Simulation summary

underdense amorphous InGaZnO₄ of density 4.75 g/cm³, Zn atom (bonded to 4 O; 2.44 Å from the defect) at interstitial H (charge -1; as a hydroxyl; nearest metals Zn at 2.4 Å, In at 2.5 Å, Zn at 2.5 Å, Zn at 2.9 Å and Ga at 3.1 Å) by DFT (r2SCAN) (remark: such values missed their lab check; a learned potential made the glass; metals trap two of the electrons, and in HSE06 such forms are almost never as stable as charge +1; the sign means little, as η is near 1) -> quadrupole coupling C_Q of ⁶⁷Zn 12.1 MHz, field-gradient asymmetry η 0.98